crystal	symmetry	system	functional	remark	lattice thermal conductivity within one 100 nm grain (a) [W/(m K)]	lattice thermal conductivity within one 100 nm grain (b) [W/(m K)]	lattice thermal conductivity within one 100 nm grain (c) [W/(m K)]
Ag1 Cu2 Mn1 S4	I-42m	evaluated at temperature T = 300 K	r²SCAN	metallic, and in good metals electrons carry most of the heat; the lattice part leaves out scattering by electrons, so may be too high	1.2	1.2	0.83